First-principles data

Compound & Theory & Remark & Result \\
\hline
step TiF4* + H* → TiF3* + HF* on the Al-terminated γ-TiAl(110) surface & rev-vdW-DF2 & - & r(Ti···F) of the scissile bond in the transition structure 3.66 Å; dTS(F-H), forming bond 1.07 Å; imaginary frequency of the transition state (magnitude, rigid slab) 173 cm^-1; net Bader charge of the adsorbate at the transition state -1.85 e; zero-point energy correction to the forward activation energy -0.06 eV \\
TiF4* + SiCl3* → TiF3* + SiCl3F* step on the (111) surface of C54-phase TiSi2 with Si termination & rev-vdW-DF2 & a lower path, on which other bonds change too, may exist; further bonds break past the saddle & r(Ti···F) of the scissile bond in the transition structure 1.94 Å; dTS(F-Si), forming bond 2.16 Å; imaginary frequency of the transition state (magnitude, rigid slab) 139 cm^-1; net Bader charge of the adsorbate at the transition state -1.20 e; zero-point energy correction to the forward activation energy -0.02 eV \\
elementary step TiF2* + H* → TiF* + HF* on Si/Ti-terminated Ti5Si3(0001) & rev-vdW-DF2 & - & r(Ti···F) of the scissile bond in the transition structure 3.45 Å; dTS(F-H), forming bond 1.11 Å; imaginary frequency of the transition state (magnitude, rigid slab) 442 cm^-1; net Bader charge of the adsorbate at the transition state 0.00 e; zero-point energy correction to the forward activation energy -0.08 eV \\
reaction of adsorbed TiF with adsorbed H to give adsorbed Ti and adsorbed HF on N/Ti-terminated TiN(100) & rev-vdW-DF2 & a structure isn't fully relaxed; freeing the products takes more than this barrier; a reactant or product has no intact minimum & r(Ti···F) of the scissile bond in the transition structure 3.28 Å; dTS(F-H), forming bond 1.00 Å; imaginary frequency of the transition state (magnitude, rigid slab) 33 cm^-1; net Bader charge of the adsorbate at the transition state 0.41 e; zero-point energy correction to the forward activation energy 0.07 eV \\
cleavage of fluorine from surface-bound TiF3, with TiF2 and F both staying adsorbed, on Al3Ti(110) terminated by aluminum & rev-vdW-DF2 & - & r(Ti···F) of the scissile bond in the transition structure 3.12 Å; imaginary frequency of the transition state (magnitude, rigid slab) 148 cm^-1; net Bader charge of the adsorbate at the transition state -1.63 e; zero-point energy correction to the forward activation energy -0.02 eV \\